{"compound": "the gas-phase ion-pair formation e⁻ + Ga(OEt) → Ga⁺ + OEt⁻ + e⁻", "method": "r2SCAN-D4//ωB97X-D3(BJ)", "remark": "not checked against measurements", "thermochemical threshold at 0 K [eV]": 8.59}
{"compound": "the gas-phase ion-pair formation e⁻ + GaH3(PH3) → GaH3⁻ + PH3⁺ + e⁻", "method": "ωB97M-V//ωB97X-D3(BJ)", "remark": "not checked against measurements", "thermochemical threshold at 0 K [eV]": 10.02}
{"compound": "gas-phase dipolar dissociation e⁻ + SiCl(NH3) → SiCl⁻ + NH3⁺ + e⁻", "method": "B2GP-PLYP-D3(BJ)//ωB97X-D3(BJ)", "remark": "not checked against measurements", "thermochemical threshold at 0 K [eV]": 9.73}
{"compound": "gas-phase dissociative electron attachment e⁻ + IrCp(py) → Ir(py) + Cp⁻", "system": "py: pyridine", "method": "ωB97M-V//ωB97X-D3(BJ)", "remark": "not checked against measurements", "thermochemical threshold at 0 K [eV]": 3.32}
{"compound": "ion-pair production in the gas phase (e + Mo(NH2)3 → Mo(NH2)2⁺ + NH2⁻ + e)", "method": "ωB97M-V//ωB97X-D3(BJ)", "remark": "not checked against measurements", "thermochemical threshold at 0 K [eV]": 9.77}
{"compound": "gas-phase ion-pair formation e⁻ + BEt2 → BEt⁺ (rearranged) + C2H5⁻ + e⁻", "method": "CCSD(T)//ωB97X-D3(BJ)", "remark": "not checked against measurements", "thermochemical threshold at 0 K [eV]": 11.82}
{"compound": "gas-phase ion-pair dissociation e⁻ + SbOF → SbO⁺ + F⁻ + e⁻", "method": "r2SCAN-D4//ωB97X-D3(BJ)", "remark": "not checked against measurements", "thermochemical threshold at 0 K [eV]": 9.62}
{"compound": "the gas-phase ion-pair formation e⁻ + MoPhF5 → MoF5⁻ + Ph⁺ + e⁻", "method": "B2GP-PLYP-D3(BJ)//ωB97X-D3(BJ)", "remark": "not checked against measurements", "thermochemical threshold at 0 K [eV]": 6.57}
{"compound": "F-atom loss on electron ionization of gaseous InF2Br (products: InFBr⁺ + F + 2 e⁻)", "method": "r2SCAN-D4//ωB97X-D3(BJ)", "remark": "not checked against measurements", "thermochemical threshold at 0 K [eV]": 12.78}
{"compound": "the gas-phase dissociative electron attachment e⁻ + CF3OCF=CF2 → CF3OCCF2 + F⁻", "system": "parent molecule: perfluoro(methyl vinyl ether)", "method": "ωB97M-V//ωB97X-D3(BJ)", "remark": "not checked against measurements", "thermochemical threshold at 0 K [eV]": 1.98}
{"compound": "gas-phase ion-pair formation e⁻ + WCpH → WH⁺ + Cp⁻ + e⁻", "method": "ωB97M-V//ωB97X-D3(BJ)", "remark": "not checked against measurements", "thermochemical threshold at 0 K [eV]": 10.27}
{"compound": "dissociative ionization of gaseous FeF2(CO)4 into FeF(CO)4 + F⁺ + 2 e⁻ by electron impact", "method": "B2GP-PLYP-D3(BJ)//ωB97X-D3(BJ)", "remark": "not checked against measurements; the double hybrid and the other functionals disagree; a ground state's spin is unsure", "thermochemical threshold at 0 K [eV]": 19.84}
{"compound": "gas-phase dissociative ionization e⁻ + Si(OtBu)2 → Si(OtBu)⁺ + OtBu + 2 e⁻", "method": "B2GP-PLYP-D3(BJ)//ωB97X-D3(BJ)", "remark": "not checked against measurements", "thermochemical threshold at 0 K [eV]": 10.61}
{"compound": "the gas-phase dissociative electron attachment e⁻ + AlCpH2 → AlCpH⁻ (rearranged) + H", "method": "CCSD(T)//ωB97X-D3(BJ)", "remark": "not checked against measurements", "thermochemical threshold at 0 K [eV]": 2.16}
{"compound": "gas-phase dissociative electron attachment e⁻ + In(EtCp)Me → InMe⁻ + EtCp", "method": "ωB97M-V//ωB97X-D3(BJ)", "remark": "not checked against measurements", "thermochemical threshold at 0 K [eV]": 0.98}
{"compound": "the gas-phase dissociative ionization e⁻ + C2F3Br → CFBrCF⁺ (rearranged) + F + 2 e⁻", "system": "parent molecule: bromotrifluoroethylene", "method": "PBE0-D3(BJ)//ωB97X-D3(BJ)", "remark": "a ground state's spin is unsure", "thermochemical threshold at 0 K [eV]": 14.77}